First-principles data

Task: estimate the PBEsol ΔSCF on r²SCAN+rVV10 geometries result for a C atom (bonded to 2 O and C, and to Ta of the surface) of intact adsorbed acetic acid on adsorbate-free Ta(110) (at a coverage of 0.81/nm²) (remark: at best metastable, as a reacted form is lower).
Answer: core-level C 1s binding energy (from the Fermi level, calibrated to one measured line) 287.21 eV

Q: What does PBEsol ΔSCF on r²SCAN+rVV10 geometries give for a C atom (bonded to 3 H and Si; one of 3 alike) of intact adsorbed SiMe3(OMe) on distorted, bare (100) slab of cubic TaN (at a coverage of 0.65/nm²) (remark: its lab check passed, but had no case like this; the thin slab distorts; the surface is metastable, as it has a lower form; the slab is probably too thin, so it may be 0.4 eV off; at best metastable, as a reacted form is lower; a charge-transfer final state, so the main line may lie higher)?
A: The core-level C 1s binding energy (from the Fermi level, calibrated to one measured line) is 286.00 eV.

Q: What does r²SCAN ΔSCF on r²SCAN+rVV10 geometries give for a C atom (in C11H10Co2O5; bonded to O and Co; C-O 1.14 Å, C-Co 1.72 Å) of the adsorbed product of the step CCTBA → CO* + C11H10Co2O5* (CCTBA dissociates at its Co-C bond) on bare Pt(111) (coverage 0.94 per nm²) (remark: its lab check passed, but had no case like this; the program warned about the relaxation's electronic state; the product may have lower forms)?
A: The core-level C 1s binding energy (from the Fermi level, calibrated to one measured line) is 286.19 eV.

Q: What does r²SCAN ΔSCF on r²SCAN+rVV10 geometries give for a C atom (bonded to 3 H, and to Ga of the surface) of intact adsorbed AlMe3 on clean GaN(10-10) (at a coverage of 1.01/nm²) (remark: its lab check passed, but had no case like this; partly dissociated, with a bond stretched by over 18%; at best metastable, as a reacted form is lower)?
A: The core-level C 1s binding energy (from the vacuum level of the adsorbate-free surface, calibrated to one measured line) is 289.26 eV.

Task: estimate the HSE06 ΔSCF on r²SCAN+rVV10 geometries result for a C atom (in a molecule with no bond to the surface; bonded to H, 2 C and Ru; C-C 1.42 to 1.43 Å, C-Ru 2.19 Å; one of 2 alike) of intact adsorbed tricarbonyl(1,3-cyclohexadiene)ruthenium on amorphous Al2O3 with a surface OH density of 7.2 nm⁻² (at a coverage of 0.90/nm²) (remark: its lab check passed, but had no case like this; one small patch, and a learned potential made the glass; the surface is metastable, as it has a lower form).
Answer: core-level C 1s binding energy (from the vacuum level of the adsorbate-free surface, calibrated to one measured line) 290.73 eV

Q: What does r²SCAN ΔSCF on r²SCAN+rVV10 geometries give for a C atom (in C10H10Ni; bonded to H and 2 C, and to Si of the surface) of reacted NiCp2 (turned into C11H13Ni (with CH3 from the slab, on Si)) on α-cristobalite SiO2(101) with 2.4 OSiMe3 and 2.4 OH per nm² (coverage 0.61 per nm²) (remark: its lab check passed, but had no case like this; one of several forms of this termination; other products may be lower)?
A: The core-level C 1s binding energy (from the vacuum level of the adsorbate-free surface, calibrated to one measured line) is 288.52 eV.

Q: What does PBEsol ΔSCF on r²SCAN+rVV10 geometries give for a C atom (in C2H5; bonded to 3 H and C) of reacted AlEt3 (split into C4H10Al (on Ga and O) and C2H5 (on Ga)) on bare β-Ga2O3(010) (coverage 0.73 per nm²) (remark: its lab check passed, but had no case like this; the surface is metastable, as it has a lower form; other products may be lower)?
A: The core-level C 1s binding energy (from the vacuum level of the adsorbate-free surface, calibrated to one measured line) is 290.39 eV.

Task: estimate the HSE06 ΔSCF on r²SCAN+rVV10 geometries result for a C atom (bonded to 2 H and 2 C; one of 2 alike) of intact adsorbed BuOH on monoclinic ZrO2(-111) hydroxylated to 4.5 bridged OH groups/nm² (at a coverage of 0.75/nm²) (remark: its lab check passed, but had no case like this; a bond of the surface opens).
Answer: core-level C 1s binding energy (from the vacuum level of the adsorbate-free surface, calibrated to one measured line) 289.98 eV

Task: estimate the PBEsol ΔSCF on r²SCAN+rVV10 geometries result for a C atom (in COS; bonded to O and S, and to Si of the surface) of reacted COS (inserted into a surface Si-Si bond) on (OH + H)/Si(100)-(2×1) (one pair per dimer, all OH on one side of the row) (at a coverage of 0.85/nm²) (remark: its lab check passed, but had no case like this; the surface is metastable, as it has a lower form; other products may be lower; less sure, as electrons probably drifted into a level that the hole pulls down).
Answer: core-level C 1s binding energy (from the vacuum level of the adsorbate-free surface, calibrated to one measured line) 290.56 eV

Task: estimate the HSE06 ΔSCF on r²SCAN+rVV10 geometries result for a C atom (bonded to H and 2 C; one of 5 alike) of intact adsorbed aniline on In2O3(111) (bixbyite, clean surface) (at a coverage of 0.56/nm²).
Answer: core-level C 1s binding energy (from the vacuum level of the adsorbate-free surface, calibrated to one measured line) 290.41 eV

Q: What does HSE06 ΔSCF on r²SCAN+rVV10 geometries give for a C atom (bonded to H, C and 2 Co) of intact adsorbed dicobalt hexacarbonyl tert-butylacetylene on fluorinated monoclinic HfO2(-111) surface (18.3 F/nm²) (at a coverage of 0.76/nm²) (remark: its lab check passed, but had no case like this; the surface is metastable, as it has a lower form; a bond of the surface opens; less sure, as electrons probably drifted into a level that the hole pulls down)?
A: The core-level C 1s binding energy (from the vacuum level of the adsorbate-free surface, calibrated to one measured line) is 290.23 eV.

Q: What does PBEsol ΔSCF on r²SCAN+rVV10 geometries give for a C atom (bonded to H and 2 C; one of 5 alike) of intact adsorbed aniline on hydroxylated anatase TiO2(001), with 4.7 terminal OH per nm² (coverage 0.78 per nm²) (remark: the real surface's full reconstruction is left out)?
A: The core-level C 1s binding energy (from the vacuum level of the adsorbate-free surface, calibrated to one measured line) is 289.93 eV.

Q: What does PBEsol ΔSCF on r²SCAN+rVV10 geometries give for a C atom (in a molecule with no bond to the surface; bonded to 3 H and N; one of 8 alike) of intact adsorbed Ti(NMe2)4 on Si3N4(0001) (β phase, NH2: 6.0 nm⁻², NH: 6.0 nm⁻²) (at a coverage of 0.67/nm²) (remark: its lab check passed, but had no case like this)?
A: The core-level C 1s binding energy (from the vacuum level of the adsorbate-free surface, calibrated to one measured line) is 289.84 eV.

Task: estimate the HSE06 ΔSCF on r²SCAN+rVV10 geometries result for a C atom (in C2H5Ga; bonded to 2 H, C and Ga) of the adsorbed product of the step O-H* + O-GaEt2* → (O)2GaEt* + C2H6 (earlier: GaEt3 binds at O-H and loses Et as C2H6) on hydroxylated SnO2(110) surface of rutile carrying 4.7 terminal plus 4.7 bridging OH per nm² (at a coverage of 0.78/nm²) (remark: its lab check passed, but had no case like this; the product may have lower forms).
Answer: core-level C 1s binding energy (from the vacuum level of the adsorbate-free surface, calibrated to one measured line) 289.13 eV

Q: What does RPBE ΔSCF on r²SCAN+rVV10 geometries give for a C atom (in C6O5W; bonded to W, and to 3 Al of the surface) of reacted W(CO)6 (split into C6O5W (on Al) and O (on Al)) on adsorbate-free Al(111) (at a coverage of 0.91/nm²) (remark: its lab check passed, but had no case like this; other products may be lower)?
A: The core-level C 1s binding energy (from the Fermi level, calibrated to one measured line) is 281.66 eV.

Q: What does HSE06 ΔSCF on r²SCAN+rVV10 geometries give for a C atom (in C2H6In; bonded to 3 H and In; one of 2 alike) of reacted InMe3 (split into C2H6In (on O) and CH3 (on Ge)) on (OH + H)/Ge(100)-(2×1) (one pair per dimer, all OH on one side of the row) (at a coverage of 0.78/nm²) (remark: its lab check passed, but had no case like this; other products may be lower)?
A: The core-level C 1s binding energy (from the vacuum level of the adsorbate-free surface, calibrated to one measured line) is 288.55 eV.

Q: What does r²SCAN ΔSCF on r²SCAN+rVV10 geometries give for a C atom (bonded to H, 2 C and Co; one of 5 alike) of intact adsorbed CoCp(CO)2 on clean AlN(10-10) (at a coverage of 1.08/nm²) (remark: its lab check passed, but had no case like this)?
A: The core-level C 1s binding energy (from the vacuum level of the adsorbate-free surface, calibrated to one measured line) is 290.13 eV.

Task: estimate the PBEsol ΔSCF on r²SCAN+rVV10 geometries result for a C atom (bonded to H, O and 2 C; C-O 1.44 Å, C-C 1.51 Å; one of 3 alike) of intact adsorbed Ti(OiPr)4 on adsorbate-free Cu(111) (at a coverage of 0.67/nm²) (remark: its lab check passed, but had no case like this).
Answer: core-level C 1s binding energy (from the Fermi level, calibrated to one measured line) 286.36 eV

Task: estimate the PBEsol ΔSCF on r²SCAN+rVV10 geometries result for a C atom (bonded to 3 H and N; one of 4 alike) of intact adsorbed Hf(NEtMe)4 on bare Mo(110) (coverage 0.65 per nm²) (remark: its lab check passed, but had no case like this).
Answer: core-level C 1s binding energy (from the Fermi level, calibrated to one measured line) 285.49 eV

Q: What does r²SCAN ΔSCF on r²SCAN+rVV10 geometries give for a C atom (in C11H19O2; bonded to H and 2 C) of reacted 2,2,6,6-tetramethyl-3,5-heptanedione (enol) (split into C11H19O2 (on Cu) and H (on O)) on bare Cu2O(111) (coverage 0.81 per nm²) (remark: its lab check passed, but had no case like this; another termination may be more stable; the surface is metastable, as it has a lower form; includes a rearrangement of the slab; other products may be lower; less sure, as electrons probably drifted into a level that the hole pulls down)?
A: The core-level C 1s binding energy (from the vacuum level of the adsorbate-free surface, calibrated to one measured line) is 289.21 eV.

Task: estimate the PBEsol ΔSCF on r²SCAN+rVV10 geometries result for a C atom (in C6H18N3Ti; bonded to 3 H and N; 5.1 Å above the adsorbate-free surface's top heavy atom; one of 5 alike) of reacted TiCp(NMe2)3 (split into C6H18N3Ti (on Si and Ti) and C5H5 (on Ti)) on bare C54-TiSi2(001) (coverage 0.64 per nm²) (remark: its lab check passed, but had no case like this; the thin slab distorts; the surface is metastable, as it has a lower form; other products may be lower; the hole is probably overscreened in this small cell; a charge-transfer final state, so the main line may lie higher).
Answer: core-level C 1s binding energy (from the Fermi level, calibrated to one measured line) 285.97 eV

Q: What does RPBE ΔSCF on r²SCAN+rVV10 geometries give for a C atom (bonded to 3 H and N; one of 2 alike) of intact adsorbed 1,3-dimethylimidazol-2-ylidene on bare Co(0001) (coverage 1.19 per nm²) (remark: its lab check passed, but had no case like this; the hole is probably overscreened in this small cell)?
A: The core-level C 1s binding energy (from the Fermi level, calibrated to one measured line) is 285.93 eV.

Task: estimate the PBEsol ΔSCF on r²SCAN+rVV10 geometries result for a C atom (bonded to H and 2 C, and to Ru and Al of the surface) of intact adsorbed CoCp2 on clean RuAl(110) (at a coverage of 1.00/nm²) (remark: its lab check passed, but had no case like this; partly dissociated, with a bond stretched by over 18%; may be in another magnetic state; at best metastable, as a reacted form is lower).
Answer: core-level C 1s binding energy (from the Fermi level, calibrated to one measured line) 284.23 eV

Q: What does PBEsol ΔSCF on r²SCAN+rVV10 geometries give for a surface C atom (bonded to 3 Si, and to Si of the adsorbate; level with the adsorbate-free surface's top heavy atom) beside reacted SiH4 (split into SiH3 (on C) and H (on Si)) on bare 4H-SiC(11-20) (coverage 0.93 per nm²) (remark: its lab check passed, but had no case like this; other products may be lower)?
A: The core-level C 1s binding energy (from the vacuum level of the adsorbate-free surface, calibrated to one measured line) is 288.90 eV and the core-level C 1s binding-energy shift (relative to the substrate's own line) is 0.79 eV.